First-principles data

Crystal & Case & Method & Result \\
\hline
rock-salt lanthanum monoarsenide & neutral oxygen interstitial, supercell size: 32 atoms & r²SCAN & mean density of states in a window of roughly ±0.4 eV centred on EF 0.067 states/eV per atom \\
γ-TiCu & (001)-oriented surface, 11.7 Å thick film & GGA-PBEsol & mean density of states in a window of roughly ±0.2 eV centred on EF 1.108 states/eV per atom \\